We ran r2SCAN on La₂AgAl₃Ge₄ (P4̄m2) and found that its worst-axis resistivity scaling figure of merit ρ0 × λ is 105 ×10⁻¹⁶ Ω m². When Mo₂Rh₅Pt₅ (C2/m) is calculated with r2SCAN, the worst-axis resistivity scaling figure of merit ρ0 × λ is 15.5 ×10⁻¹⁶ Ω m². We ran r2SCAN on Sr₃Ca₁₂Al (P4/mmm) and found that its worst-axis resistivity scaling figure of merit ρ0 × λ is 37.4 ×10⁻¹⁶ Ω m². When TiCoNiPt (Pmmm) is calculated with r2SCAN, the worst-axis resistivity scaling figure of merit ρ0 × λ is 30.0 ×10⁻¹⁶ Ω m² and the current spin polarisation P is -30 %.